DFT results

[r²SCAN] Na2Pb2Se3 (space group C2/m): density = 5.069 g/cm³, mean distance to the nearest neighbour = 2.816 Å, lattice constant a = 14.59 Å, lattice constant b = 4.460 Å, lattice constant c = 7.493 Å, β of the conventional cell = 110.4 °